| Crystal | Symmetry | System | Method | Electronic DOS in a window of about ±0.4 eV centered on the Fermi energy [states/eV per atom] | Isotropic shear modulus μ (Hill approximation) [GPa] | Modulus of elasticity (Hill average) [GPa] | C<sub>11</sub> [GPa] | C<sub>12</sub> [GPa] | C<sub>44</sub> [GPa] |
|---|---|---|---|---|---|---|---|---|---|
| MoPbO<sub>3</sub> | #221 | lattice fixed to that of PbBiO<sub>3</sub> | PBEsol | 0.626 | 15.16 | 41.34 | 57.43 | 47.11 | 30.01 |